Within DFT (r2SCAN), a 2D slab of Pt₂SnS₂Te₂Se₂ is found to have an avg. NN distance rNN of 2.509 angstrom, a vertical distance between the top and bottom atoms of 3.248 angstrom, an a-axis lattice constant of 6.519 angstrom, a b of 11.32 angstrom, a mean bond length at the Se site for 3-fold coordination of 2.592 angstrom and a mean bond length at the Te site for 3-fold coordination of 2.748 angstrom.

Within DFT-PBE, neutral interstitial K in LaKTe₂ in No. 166 (28-atom cell) (remark: doubtful) is found to have a M_tot per cell of 0.025 Bohr magnetons and a largest single-site spin moment (m_max) of 0.002 Bohr magnetons.

A neutral Ge vacancy (site 4 of 4) in SnSi3Ge4 in R3m (32-atom cell) was studied in DFT-PBE, where its near-Fermi-level density of states (DOS, window half-width ≈ 0.4 eV) equals 0.188 states/eV per atom.

Within PET-OMat-S (machine-learned potential), CuAg7Cd4 in P-3m1 (remark: doubtful: the cell and its end members may not have kept one structure) is found to have a mixing energy relative to Cu₂Cd and Ag₂Cd in the P63/mmc structure of 3.005 meV atom⁻¹.

The (100) surface plane of AgCa in No. 63 (6.1 Å film) was studied in DFT-PBEsol (remark: doubtful: it includes the strain energy of another functional's geometry), where its surface energy γ equals 0.77 J m-2.

Within SevenNet-l3i5+D3(BJ) (machine-learned potential), GaAl₅N₆ in No. 157 is found to have a shear modulus (VRH average) of 112.2 GPa, a VRH-averaged elastic modulus E of 283.7 GPa, an elastic modulus C11 of 363.9 GPa, an elastic modulus C12 of 142.4 GPa, an elastic modulus C13 of 106.5 GPa and an elastic modulus C33 of 364.2 GPa.

Within DFT-PBEsol, a Zn dopant on an Ag site in InAgS₂ in No. 43 (under -1% of biaxial strain in the (110) plane, 1 in 8) is found to have an a-axis lattice constant of 8.122 angstrom, a b of 8.282 angstrom, a unit-cell edge length c of 11.23 angstrom, an average bond length at the dopant site (4 nearest neighbors) of 2.358 angstrom and a relative change in volume per atom of -0.142 %.

Within PBEsol+U, a neutral Cl vacancy in rokühnite (H₄FeO₂Cl₂) (36-atom cell) is found to have a M_tot per cell of 15 Bohr magnetons and a largest single-site spin moment (m_max) of 3.780 Bohr magnetons.

Within EAM (force field), the (100) surface plane of MoTa in No. 65 (6.4 Å film) is found to have a surface energy γ of 2.49 J m-2.

Al substituting for Sn in SnSi3C4 in P-43m (1 in 8) was studied in DFT (r2SCAN), where its substitution energy E_sub equals -1.12 eV.

Within MACE-MPA-0 (machine-learned potential), the (112̄0) surface plane of InAgTe₂ in No. 166 (8.4 Å film) is found to have a surface energy γ of 0.23 J m-2.

Within DFT-PBE, a neutral Zn vacancy (site 1 of 2) in MgZn5O6 in P31m (36-atom cell, from the pure elements) is found to have a defect formation enthalpy ΔHf of 5.40 eV.